First-principles data

When Ge2O6Ti (space group C2/c) (evaluated at temperature T = 600 K) is calculated with r²SCAN, the 100 × F_cubic/F_harmonic at classical thermal displacements is 21, the percent 4-phonon contribution to τ⁻¹ of heat-carrying phonons is 40 and the percentage of κ_lat carried by phonon coherences is 39. We ran r²SCAN on Al3B4LaO12 (space group R32) (evaluated at temperature T = 600 K) and found that its 100 × F_cubic/F_harmonic at classical thermal displacements is 16, its percent 4-phonon contribution to τ⁻¹ of heat-carrying phonons is 15 and its percentage of κ_lat carried by phonon coherences is 20.